Simulation summary

Formula  Functional  Remark  Br–V pair migration energy (Rh sites) [eV]
Br diffusion in the Rh bulk  DFT (PBEsol)  the same calculation in r2SCAN missed its lab check  2.26